Computed values

monoclinic CuMoO₄ (P2/c, no. 13) by r²SCAN => formation energy -1.7 eV per atom [experiment: CuMoO4 (P-1): formation enthalpy -226.6 kcal/mol]